{"compound": "bare Co(0001)", "system": "reaction Ru(tmm)(CO)3 → C7H5O3Ru* + H* (by C-H scission; Ru(tmm)(CO)3 = tricarbonyl(trimethylenemethane)ruthenium) at a full inhibitor layer of (dimethylamino)trimethylsilane (bound by SiMe3(NMe2) → SiC5H14N* + ½ H2; 2.0 per nm²), 1.47 nm² cell", "method": "r2SCAN+rVV10", "remark": "the inhibitors move aside, over an unknown barrier", "transition-state Bader charge of the reacting Co atom [e]": 0.07, "transition-state Bader charge of the reacting C atom [e]": -0.45, "transition-state Bader charge of the reacting H atom [e]": -0.12}